r2SCAN ΔSCF on r2SCAN+rVV10 geometries gives a Si atom (in C3H9Si; bonded to 3 C, and to N of the surface) of reacted SiMe3(NMe2) (split into C3H9Si (on N) and C2H6N (on Ta)) on bare cubic TaN(100), distorted (coverage 0.65 per nm²) (remark: its lab check passed, but had no case like this; the thin slab distorts; the surface is metastable, as it has a lower form; the slab is probably too thin, so it may be 0.4 eV off; other products may be lower) a core-level Si 2p3/2 binding energy (from the Fermi level, calibrated to one measured line) of 101.45 eV.
r²SCAN gives a Zn atom (bonded to 4 O; to 5 O without the defect; 3.00 Å from the defect) at an O vacancy holding one H (charge -1; as H on metal; the missing O was bonded to 1 In, 1 Ga and 1 Zn; nearest metals Ga at 1.8 Å, Zn at 2.0 Å, In at 2.5 Å, Zn at 3.0 Å and Zn at 3.3 Å) in amorphous phase of In-Ga-Zn-O with 2:1:2 cation stoichiometry (remark: such values missed their lab check; a learned potential made the glass; it may ionize in a larger cell; metals trap two of the electrons, and in HSE06 such forms are almost never as stable as charge +1; includes a lasting rearrangement of the glass; the sign means little, as η is near 1) a quadrupole coupling C_Q of ⁶⁷Zn of -29.5 MHz and a field-gradient asymmetry η of 0.97.